Computed values

a free-standing (-111) film of 6 cation layers cut from monoclinic (P21/c) ZrO2, with 2 H2O taken up on each face, doped with 2 Y for Zr and 1 O vacancy per 44 Å² cell, dopants in the second cation layer / r2SCAN+rVV10 (remark: not checked against measurements) / mean effective co-ordination number of yttrium 6.9 / average Y–ligand distance in the first coordination shell 2.311 Å / average Bader charge on the yttrium atoms 2.25 e / min. Y–Y pair distance 3.67 Å / distance from the O vacancy to the nearest Y atom 3.48 Å / mean change in the vectors of bonds distant from the dopant sites 0.07 Å